Formula & Symmetry & System & Theory & Result \\
\hline
VOBr$_2$ & Immm & nanosheet, 2-layer & r²SCAN+D3(BJ) & average distance from each atom to its closest neighbor 2.168 Å; vertical height h between the lowest and highest atoms 9.968 Å; average interlayer spacing 6.412 Å \\
Pd$_8$In & - & film with its surfaces parallel to the (110) planes, ~12 Å slab cut parallel to {100} of the cubic parent structure, with Pt occupying the outermost Pd sites & PBEsol & average distance from each atom to its closest neighbor 2.748 Å; vertical height h between the lowest and highest atoms 9.827 Å; d$_{NN}$ between a substituted site and the rest of the film 2.743 Å \\
BaLa$_2$Pt(11$\bar{2}$0) slab & R$\bar{3}$m & thickness t = 6.3 Å & r2SCAN & average distance from each atom to its closest neighbor 3.207 Å; vertical distance between the film's topmost and bottommost nuclei 4.717 Å; smallest interatomic separation 2.797 Å \\
YbPtGe & Pnma & (001) surface, 7.4 Å film & r2SCAN & average distance from each atom to its closest neighbor 2.657 Å; vertical distance between the film's topmost and bottommost nuclei 6.532 Å; smallest interatomic separation 2.471 Å \\
Sc$_4$Pt$_3$Ga(11$\bar{2}$0) slab & R$\bar{3}$m & thickness t = 4.6 Å & r2SCAN & average distance from each atom to its closest neighbor 2.666 Å; vertical distance between the film's topmost and bottommost nuclei 2.498 Å; smallest interatomic separation 2.614 Å \\
CdSb$_2$(0001) slab & P$\bar{3}$m1 & thickness t = 11.0 Å & r2SCAN & average distance from each atom to its closest neighbor 2.901 Å; vertical distance between the film's topmost and bottommost nuclei 9.190 Å; smallest interatomic separation 2.868 Å \\
HfAuN & - & film with its surfaces parallel to the (010) planes, slab thickness of about 10 Å, indexed in the ordered cell, Au atoms nearest the surface replaced with Cu & PBEsol & average distance from each atom to its closest neighbor 2.217 Å; vertical height h between the lowest and highest atoms 8.039 Å; d$_{NN}$ between a substituted site and the rest of the film 2.497 Å \\
RbMnVCl$_6$(11$\bar{2}$0) slab & P312 & thickness t = 12.6 Å & r2SCAN & average distance from each atom to its closest neighbor 2.454 Å; vertical distance between the film's topmost and bottommost nuclei 12.05 Å; smallest interatomic separation 2.206 Å \\
Ir$_8$Pt(1 0 0) slab & I4/mmm & thickness t = 8.1 Å & r2SCAN & average distance from each atom to its closest neighbor 2.603 Å; vertical distance between the film's topmost and bottommost nuclei 6.515 Å; smallest interatomic separation 2.561 Å \\
Ti$_4$CrGa$_3$(1 0 0) slab & I4/mmm & thickness t = 8.5 Å & r2SCAN & average distance from each atom to its closest neighbor 2.600 Å; vertical distance between the film's topmost and bottommost nuclei 6.894 Å; smallest interatomic separation 2.436 Å \\
Zr$_2$Ge(1 0 1) slab & I4/mcm & thickness t = 10.4 Å & r2SCAN & average distance from each atom to its closest neighbor 2.796 Å; vertical distance between the film's topmost and bottommost nuclei 8.849 Å; smallest interatomic separation 2.730 Å \\
Ti$_3$TaC$_2$N$_2$(11$\bar{2}$0) slab & R$\bar{3}$m & thickness t = 4.6 Å & r2SCAN & average distance from each atom to its closest neighbor 2.087 Å; vertical distance between the film's topmost and bottommost nuclei 3.179 Å; smallest interatomic separation 2.034 Å \\
PbS & P63/mmc & (11-20) surface, 8.1 Å film & PBEsol & average distance from each atom to its closest neighbor 2.752 Å; vertical distance between the film's topmost and bottommost nuclei 5.948 Å; smallest interatomic separation 2.741 Å \\
ZrIn$_2$ & - & film with its surfaces parallel to the (001) planes, about 14 Å thick, with aluminum in place of the outermost indium & PBEsol & average distance from each atom to its closest neighbor 3.002 Å; vertical height h between the lowest and highest atoms 11.39 Å; d$_{NN}$ between a substituted site and the rest of the film 3.100 Å \\
CsKZnSn & Ama2 & (010) surface, 12.3 Å film & r2SCAN & average distance from each atom to its closest neighbor 3.090 Å; vertical distance between the film's topmost and bottommost nuclei 12.99 Å; smallest interatomic separation 2.571 Å \\
CaCuBi & - & film with its surfaces parallel to the (110) planes, about 9 Å thick, with barium in place of the outermost calcium & PBEsol & average distance from each atom to its closest neighbor 2.783 Å; vertical height h between the lowest and highest atoms 8.095 Å; d$_{NN}$ between a substituted site and the rest of the film 3.100 Å \\
LiUO3 & R3c & (11-20) surface, 8.1 Å film & PBEsol & average distance from each atom to its closest neighbor 1.966 Å; vertical distance between the film's topmost and bottommost nuclei 7.092 Å; smallest interatomic separation 1.901 Å \\
K$_6$AsBi(11$\bar{2}$0) slab & P$\bar{6}$m2 & thickness t = 14.9 Å & r2SCAN & average distance from each atom to its closest neighbor 3.402 Å; vertical distance between the film's topmost and bottommost nuclei 12.95 Å; smallest interatomic separation 3.222 Å \\
IrCo & P-3m1 & (10-11) surface, 4.4 Å film & PBEsol & average distance from each atom to its closest neighbor 2.366 Å; vertical distance between the film's topmost and bottommost nuclei 3.575 Å; smallest interatomic separation 2.259 Å \\
B$_2$CS(1 1 0) slab & I$\bar{4}$2d & thickness t = 8.8 Å & HSE06 & average distance from each atom to its closest neighbor 1.645 Å; vertical distance between the film's topmost and bottommost nuclei 7.748 Å; smallest interatomic separation 1.465 Å \\
La$_2$BiS(10$\bar{1}$0) slab & R$\bar{3}$m & thickness t = 7.6 Å & r2SCAN & average distance from each atom to its closest neighbor 2.949 Å; vertical distance between the film's topmost and bottommost nuclei 7.248 Å; smallest interatomic separation 2.765 Å \\
NaLiTe(1 0 0) slab & P4/nmm & thickness t = 13.4 Å & HSE06 & average distance from each atom to its closest neighbor 2.837 Å; vertical distance between the film's topmost and bottommost nuclei 11.16 Å; smallest interatomic separation 2.621 Å \\
ZnTa$_2$O$_6$(1 0 0) slab & P4$_2$/mnm & thickness t = 7.1 Å & HSE06 & average distance from each atom to its closest neighbor 1.892 Å; vertical distance between the film's topmost and bottommost nuclei 6.881 Å; smallest interatomic separation 1.829 Å \\
β-NaFeO2-type LiInS$_2$(1 0 0) slab & - & thickness t = 6.9 Å & HSE06 & average distance from each atom to its closest neighbor 2.356 Å; vertical distance between the film's topmost and bottommost nuclei 4.899 Å; smallest interatomic separation 2.298 Å \\